| compound | space group | system | functional | remark | μ_Na in the PAW sphere at defect charge state q = +2 [Bohr magnetons] | μ_Na in the PAW sphere at defect charge state q = 0 [Bohr magnetons] |
|---|---|---|---|---|---|---|
| ZrSiO4 | I41/amd | Na on Si's site | r2SCAN | this charge state isn't settled | 0.00 | 0.00 |